{"formula": "Ni6Li2O7", "sg": "R-3m, rhombohedral", "xc": "r2SCAN+U+rVV10", "E_form [eV per atom]": -1.38}
{"formula": "RaN2O6", "sg": "P-1, triclinic", "xc": "r2SCAN+rVV10", "E_form [eV per atom]": -1.18}
{"formula": "Zr5CSb3", "sg": "P63/mcm, hexagonal", "xc": "r²SCAN", "E_form [eV per atom]": -0.88}
{"formula": "Zr6CN", "sg": "P-31c, trigonal", "xc": "r²SCAN", "E_form [eV per atom]": -0.74}